Crystal & Case & Method & Remark & Lower limit of log10 of the uptake rate on Si₃N₄ over that on SiO₂ at 150 °C & Lower limit of log10 of the uptake rate on Si₃N₄ over that on SiO₂ at 250 °C & log10 of the Si₃N₄/SiO₂ uptake rate ratio, upper limit, at 150 °C & log10 of the Si₃N₄/SiO₂ uptake rate ratio, upper limit, at 250 °C \\
\hline
amorphous Si3N4 with 4.3 NH2 and 4.3 NH per nm² versus amorphous SiO2 with 4.1 OH per nm² & initial uptake of HfCl4 after the inhibitor acetylacetone (enol) (100 Pa; a layer with a one-molecule gap in each cell wherever it stays), precursor at 10 Pa & transition-state theory on optB88-vdW//r2SCAN+rVV10 (no better than guessing on published processes) & r2SCAN+rVV10 missed its lab check on sticking probabilities; first steps on ideal surfaces, not a film's selectivity; one patch of a glass that a learned potential made; the limits are for a further step that takes 1 s or no time; the slab has a lower form; this approach missed its lab check on selectivity; uptake on Si3N4 may be too high & -8.6 & -7.3 & 0.0 & 0.0 \\